According to r²SCAN, Ca5Pd4Au (P4/mmm) has a ρλ figure of merit along the worst transport axis of 21.2 ×10⁻¹⁶ Ω m².

According to r²SCAN, HfAgAuZn (F-43m) has a perceptual lightness L* of 71, a CIE a* of 11, a b* of 2 and a C* value in CIELAB color space of 11.